First-principles data

Calculations on orthorhombic LaScPd [Amm2, No. 38] (no spin) with r2SCAN yield a volume of 25.0 Å³ per atom. With r²SCAN+U, we obtain for monoclinic NiAl5O9 [Cc, No. 9] a shear modulus of 144 GPa and a Young's modulus of 361 GPa. Calculations on monoclinic Ti6Ga2Ge4C3 [C2/c, No. 15] with r2SCAN yield a formation energy of -0.66 eV per atom. Calculations on Li2CaTiO4 [I-42m] with r²SCAN+U yield a net magnetic moment of 0.00 μB per atom. With r2SCAN, we obtain for orthorhombic Ca2NiAu [Amm2, No. 38] a calculated band gap of 0.00 eV. Calculations on monoclinic cobalt diantimonide [P2_1/c, No. 14] with r2SCAN yield a bulk modulus of 101 GPa. Calculations on tetragonal germanium(IV) selenide [P4_2/nmc, No. 137] with r²SCAN+rVV10 yield a shear modulus of 14 GPa and a Young's modulus of 35 GPa. Experimentally, GeSe2 (amorphous) has a shear modulus of 11 GPa and a Young's modulus of 27.5 GPa. With r²SCAN+rVV10, we obtain for monoclinic HfNb3Se2 [Cm, No. 8] a formation energy of -0.74 eV per atom. Calculations on Ba32Y15CuO48F16 [Cm] with r2SCAN yield a density of 5.51 g/cm³. With HSE06, we obtain for KS9 [C2] a calculated band gap of 2.53 eV. With PBEsol, we obtain for LaSi [Cmcm] a mean surface energy of the equilibrium shape of 0.92 J/m², a share of the equilibrium shape on its main form of face of 49 %, a flatness of the equilibrium shape of 1.18, an elongation of the equilibrium shape of 1.25, a sphericity of the equilibrium shape of 0.88 and a formation energy of a 5 nm particle of -0.580 eV per atom. With r²SCAN+rVV10, we obtain for K2Ba4SbAsO2 [Cmcm] a formation energy of -1.73 eV per atom. Calculations on the (0 0 1) tetragonal TaVO5 surface [P4/n, No. 85] with PET-MAD, on structures that it relaxed and DFT didn't (remark: on (001), O next to V, H to O) yield an energy of H2O's fragments side by side by a learned potential, which relaxed the structures of 0.52 eV. Calculations on orthorhombic Li2Ca9Sn3O4 [Cmmm, No. 65] with r²SCAN+rVV10 yield a calculated band gap of 0.00 eV. With r2SCAN, we obtain for InAl2Sb3 [P-4m2] an electronic permittivity by r2SCAN of 11.35. Calculations on hexagonal Nb5Si3P [P6_3/mcm, No. 193] with r2SCAN yield a net magnetic moment of 0.00 μB per atom. With HSE06, we obtain for orthorhombic PbSc2O4 [Pnma, No. 62] a calculated least direct gap of 3.95 eV and a calculated band gap with spin-orbit coupling of 3.26 eV. With r2SCAN, we obtain for the (1 3 1) orthorhombic CoNi2B3 surface [Cmcm, No. 63] (remark: on (131), N next to B, H to Ni) a barrier to splitting gaseous NH3 in r2SCAN of 0.15 eV, a barrier to splitting adsorbed NH3 in r2SCAN of 1.21 eV and a transition-state energy for splitting NH3 in r2SCAN of 0.15 eV. Calculations on the (10-10) trigonal Rh3CuGa6 surface [P3m1, No. 156] with r2SCAN yield a surface energy of 1.23 J/m². With r²SCAN+rVV10, we obtain for hexagonal LiRa2BiSe [P6_3/mmc, No. 194] a formation energy of -1.46 eV per atom. Calculations on orthorhombic Ga2SeS [Pmn2_1, No. 31] with r²SCAN+rVV10 yield a volume of 23.8 Å³ per atom. Calculations on PbCdI4 [Pnma] with HSE06 yield a calculated least direct gap of 3.11 eV. With r²SCAN+U+rVV10, we obtain for Ni4(NO2)(NO3)7 [P1] a bulk modulus of 44 GPa. Calculations on the (1 0 0) tetragonal LiMgCuAl surface [I-4m2, No. 119] with r2SCAN yield a surface energy of 0.99 J/m². Calculations on cubic Ca4Sb3 [I-43d, No. 220] with r2SCAN yield a formation energy of -1.18 eV per atom. Calculations on trigonal Ni8Ge8Te7SeO48 [P312, No. 149] with r²SCAN+U yield a shear modulus of 83 GPa and a Young's modulus of 212 GPa. With r²SCAN+rVV10, we obtain for triclinic MoIn31Sn16SbTe15 [P1, No. 1] a net magnetic moment of 0.00 μB per atom. Calculations on Ga2AlN3 [Cmc21] with r²SCAN+rVV10 yield a density of 5.25 g/cm³ and a cohesive energy of 5.07 eV/atom. With r²SCAN+rVV10, we obtain for trigonal Ba2YO3 [P-3m1, No. 164] a shear modulus of 56 GPa and a Young's modulus of 142 GPa. Calculations on the (1 5 1) orthorhombic MnFe2Si3 surface [Cmmm, No. 65] with r2SCAN yield a surface energy of 1.77 J/m². Calculations on the (1 0 1) tetragonal BaPtSb surface [I4_1md, No. 109] with r2SCAN yield a surface energy of 0.70 J/m². With rev-vdW-DF2, we obtain for TiBr2 [R3m] a volume of 22.6 Å³ per atom.